Calculated properties

rev-vdW-DF2 gives HCN_ads on rhodium (111) a ΔZPVE on adsorption of 0.05 eV, a net Bader charge of the adsorbate of -0.48 e, a ΔΦ (after minus before adsorption) at one adsorbate per 1.01 nm² of -0.16 eV and a highest-frequency harmonic mode of the adsorbate of 2983 cm⁻¹.

PBE0-D3(BJ) gives gaseous La(iPr-amd)3 (iPr-amd: N,N'-diisopropylacetamidinato) a dipole moment of 1.03 D, a HOMO energy level of -5.43 eV, a computed H-L gap of 5.13 eV, a zero-point energy (ZPE) of 1917.7 kJ/mol, an absolute entropy at 298 K (standard state) of 1006 J/(mol K) and a harmonic ν̃ of the most intense IR band of 1568 cm⁻¹.